DFT results

1. Ca2GaNbO6 (space group I4/m, #87): DFT-PBEsol (remark: doubtful) mean electron mass 2.30 m_e
2. Ca2HgP2 (space group I4/mmm): BLYP volume 29 Å³/atom